Simulation summary

At the PET-MAD-S 1.6 (machine-learned potential) level, the (010) surface of Ag4CuIn (space group Amm2, No. 38) (5.9 Å film) shows an E_surf of 0.9 J/m².
According to MACE-MPA-0 (machine-learned potential), the (100) surface of Ag4Cu3 (space group C2/m, No. 12) (9.4 Å film) has an E_surf of 0.9 J/m².
According to AM05, the (110) surface of TiRhCu (space group I4mm) (11.1 Å film) (remark: doubtful: it includes the strain energy of another functional's geometry) has an E_surf of 2.2 J/m².
According to HSE, the (11-20) surface of Nb4GaC2P (space group P-6m2) (8.0 Å film) (remark: doubtful: it includes the strain energy of another functional's geometry) has an E_surf of 2.7 J/m².